Computed values

Formula, Symmetry, Method, Remark, Result
Cs2CrVS4, "Fddd, #70", r2SCAN+rVV10 shifted to the HSE06 gap, -, direct optical absorption coefficient α at λ = 589 nm 14 per μm
Hg2Ta2F11, "C2/c, #15", r2SCAN shifted to the HSE06 gap, -, direct optical absorption coefficient α at λ = 589 nm 19 per μm
SrAg3F6, "Cmmm, #65", r2SCAN shifted to the HSE06 gap, -, direct optical absorption coefficient α at λ = 589 nm 16 per μm
Ca(O2)Br, "C2/m, #12", r2SCAN shifted to the HSE06 gap, -, direct optical absorption coefficient α at λ = 589 nm 25 per μm
Ca2N2Se, P-1, r2SCAN shifted to the HSE06 gap, -, direct optical absorption coefficient α at λ = 589 nm 11 per μm
SrLaTi2O6, Pc, r2SCAN+U shifted to the HSE06 gap, -, direct optical absorption coefficient α at λ = 589 nm 6.8 per μm
AgHgSe, C2/m, r2SCAN+rVV10 shifted to the HSE06 gap, -, direct optical absorption coefficient α at λ = 589 nm 8.1 per μm
2H-LiNbS2, -, r2SCAN shifted to the HSE06 gap, -, direct optical absorption coefficient α at λ = 589 nm 18 per μm
NaGeH, P21/m, r2SCAN shifted to the HSE06 gap, -, direct optical absorption coefficient α at λ = 589 nm 13 per μm
Li2CaIrCl8, P-1, r2SCAN+rVV10 shifted to the HSE06 gap, -, "direct optical absorption coefficient α at λ = 589 nm 9.5 per μm; ideal solar cell efficiency η (thickness L = 0.5 μm, direct absorption) 28.8 %"
Ag2GeSiTe4, Fmm2, r2SCAN+rVV10 shifted to the HSE06 gap, -, direct optical absorption coefficient α at λ = 589 nm 27 per μm
Rb3NpPu2S6, "C2/m, #12", r2SCAN+rVV10 shifted to the HSE06 gap, -, direct optical absorption coefficient α at λ = 589 nm 10 per μm
C9H9Br2CuN2, "C2/m, #12", r2SCAN+rVV10 shifted to the HSE06 gap, -, direct optical absorption coefficient α at λ = 589 nm 9.4 per μm
Tm3U2O10, "C2/m, #12", r2SCAN+U shifted to the HSE06 gap, 4f levels left out, direct optical absorption coefficient α at λ = 589 nm 34 per μm
CsCu(SO4)2, C2/m, r2SCAN shifted to the HSE06 gap, -, direct optical absorption coefficient α at λ = 589 nm 9.6 per μm
GaV2Cl6, "C2/m, #12", r2SCAN+U+rVV10 shifted to the HSE06 gap, -, direct optical absorption coefficient α at λ = 589 nm 26 per μm
Li4PtIrO6, "C2, #5", r2SCAN shifted to the HSE06 gap, -, direct optical absorption coefficient α at λ = 589 nm 8.9 per μm
K4As2Se5, "P21/c, #14", r2SCAN+rVV10 shifted to the HSE06 gap, -, direct optical absorption coefficient α at λ = 589 nm 4.7 per μm
BaMn8O16, "P2/c, #13", r2SCAN+U shifted to the HSE06 gap, -, direct optical absorption coefficient α at λ = 589 nm 17 per μm
CrV5(PO4)6, "P1, #1", r2SCAN+U shifted to the HSE06 gap, -, direct optical absorption coefficient α at λ = 589 nm 13 per μm
C12H7FeNO3S3, "P21, #4", r2SCAN+rVV10 shifted to the HSE06 gap, -, direct optical absorption coefficient α at λ = 589 nm 17 per μm
CrO(PO4), "P-1, #2", r2SCAN+U+rVV10 shifted to the HSE06 gap, -, direct optical absorption coefficient α at λ = 589 nm 22 per μm
TlCuOsCl6, C2, r2SCAN+rVV10 shifted to the HSE06 gap, -, direct optical absorption coefficient α at λ = 589 nm 3.2 per μm
Tl2AgICl6, "C2/m, #12", r2SCAN+rVV10 shifted to the HSE06 gap, -, direct optical absorption coefficient α at λ = 589 nm 21 per μm